NiPtSi3 (space group P-3m1) was studied in DFT-r2SCAN, where its ρ equals 7.86 g/cc, its E_compound − E_competing phases equals 17 meV atom⁻¹, its cohesive energy of the solid equals 5.33 eV per atom and its DOS at the Fermi level equals 0.25 per eV per atom.
Within a fit to the RPA's screening (on r2SCAN's bands), In2P3N7 (space group P-421m) is found to have an inverse screening radius of 1.44 Å⁻¹.
Within r2SCAN+rVV10, CO2-V is found to have a magnetic moment of 0.00 Bohr magnetons per atom.
A (210)-oriented surface of copper rhenium oxide (CuReO4) (space group Pnma) was studied in r2SCAN+U+rVV10, where its E_surf equals 0.45 J m⁻².
A (21-31)-oriented surface of silver niobium oxide (AgNbO3) (space group R3c) was studied in DFT-PBEsol (remark: perhaps lowered by a distortion), where its E_surf equals 0.82 J m⁻².
Within DFT-r2SCAN, a (11-20)-oriented surface of barium strontium rhodium phosphide (Ba2Sr3Rh9P7) (space group P-6) is found to have an E_surf of 0.88 J m⁻².
Within r2SCANh, Ga32As8P23N (space group I222) is found to have a cell volume per atom of 20.4 A^3/atom.
Within DFT-r2SCAN, NiCo2S4 (space group Fd-3m) is found to have a magnetic moment of 0.00 Bohr magnetons per atom.